Calculated properties

Q: What does r2SCAN+rVV10 give for one Ar atom in vitreous HfAl2O5 (at one cell's bottleneck, in a ring of 4 Al, 1 Hf and 5 O atoms, centred 1.84 Å from the nearest atom of the undisturbed glass, closest contact Ar to O 2.38 Å) (remark: not checked against measurements; a learned potential made the glass; counted from a lower form of the glass)?
A: The diffusion energy barrier ΔE_diff (top of the easiest pathway through the glass, with the lowest-energy site as zero) is 2.80 eV.

Q: What does ωB97M-V/C-PCM//B3LYP-D4 give for F⁻ attack on an InCl2(H2O)-OIn(OH)2(H2O) cluster representing In2O3 with In–O bond rupture in aqueous medium (explicit solvation by 3 further H2O, 1 mol dm⁻³ etchant, mechanism in which the metal first coordinates the new ligand) (remark: this method missed its lab check; includes the metal's uptake of water; the metal may hold too few waters; forms with a further bridge, which can be much lower, were left out)?
A: The ΔGRC relative to isolated reactants (T = 25 °C) is -92.0 kJ/mol, the ΔG of TS1 for In-F bond formation at 25 °C with respect to the separate reactants is -54.5 kJ/mol, the Gibbs free energy of the intermediate (bond intact, new non-water ligand on the metal) relative to the separated reactants at 25 °C is -104.4 kJ/mol, the G(TS2) − G(separated reactants) for the In–O bond-breaking step at 25 °C is -53.5 kJ/mol and the G_rel of the product complex (25 °C, reference: infinitely separated reactants) is -74.6 kJ/mol.

Task: estimate the RPBE//r2SCAN+rVV10 result for the reaction Si2Cl6 → SiCl3* + SiCl3* (dissociative adsorption; SiCl3 = trichlorosilyl) on bare anatase TiO2(101) (slab area 1.16 nm² per cell) (remark: not checked against measurements).
Answer: adsorption energy E_ads of the reactant (negative = exothermic) 1.16 eV, product energy relative to the isolated reactants 1.35 eV and reaction energy from separated reactants to product at the most stable site found 1.21 eV

Task: estimate the ωB97M-V/SMD//B3LYP-D4 result for the aqueous cleavage of the Ge-Ge bond of GeH2(OH)-GeH3 (a cluster model of germanium) by F⁻ with NH4⁺ (3 further explicit waters, etchant at 1 mol/L, its parts already together, associative path) (remark: this method missed its lab check).
Answer: ΔGRC relative to isolated reactants (T = 25 °C) 23.9 kJ/mol, free-energy difference at 25 °C (first intermediate, an adduct, minus separated reactants) 33.3 kJ/mol, ΔG(separated reactants → TS2) for Ge–Ge bond cleavage at 25 °C 116.5 kJ/mol, free energy of intermediate 2, with the bond cleaved and a new group on the centre, relative to the isolated reactants at 25 °C 109.8 kJ/mol, TS3 free energy referenced to the free reactants (H transfer, 25 °C) 125.6 kJ/mol and G_rel of the product complex (25 °C, reference: infinitely separated reactants) 29.7 kJ/mol